First-principles data

* vapor-phase ligand metathesis of VCl₄ with AlH(CH₃)₂ giving VHCl₃ and Al(CH₃)₂Cl: ωB97X-D3(BJ) V-H distance (new bond, first product) 1.58 Å, V–H Mayer bond order in the first product (new bond) 0.96, Hirshfeld charge of V in the first product 0.35 e, interatomic distance R(Al-Cl) of the newly created bond in the second product 2.11 Å, Al-Cl Mayer BO (bond formed, product 2) 1.14, Hirshfeld atomic charge of Al in the second reaction product 0.58 e